{"compound": "cubic ordered Mg₀.₇₅Hg₀.₂₅Te", "space_group": "P4̄3m", "method": "r2SCAN+rVV10", "crystallographic density D_x [g/cm3]": 4.83, "energy relative to competing phases [meV atom⁻¹]": 10, "cohesive energy [eV atom⁻¹]": 2.83}
{"compound": "triclinic In₅SnSb₃Te", "space_group": "P1", "method": "HSE06", "HSE06 conduction-band complexity factor": 0.7, "HSE06 electron effective mass along the lightest direction [m_0]": 0.02, "maximum eigenvalue of the electron effective mass tensor at the HSE06 level [m_0]": 0.02, "HSE06 minimum direct CB1–CB2 splitting near the CBM [eV]": 2.54, "assured electron Fermi-surface complexity factor N_v*K* at the HSE06 level": 0.7, "assured DOS mass m_d* for electrons from HSE06 [m_0]": 0.01}